* CsCl-type RuSi(110) / NaCl-type TiN(111) (7 atomic planes, N-terminated) / CsCl-type RuSi(110) junction, listed from the bottom up, matched at 7:11:7 surface cells, strained by up to 2.6%, each crystal's close-packed rows turned from the last one's by 17° then 17°: r2SCAN meta-GGA (remark: this method missed its lab check; an idealized interface) work of adhesion (between the lower RuSi and the TiN) 1.54 J/m², W$_{a}$, TiN/overlying RuSi interface 1.56 J m⁻²
* N-terminated rock-salt TaN(111) / hcp Ru(0001) junction, listed from the bottom up, matched at 3:4 surface cells, strained by up to 0.2%, each crystal's close-packed rows turned from the last one's by 30°: r2SCAN meta-GGA (remark: this method missed its lab check; an idealized interface) work of adhesion of Ru on TaN 1.76 J m⁻²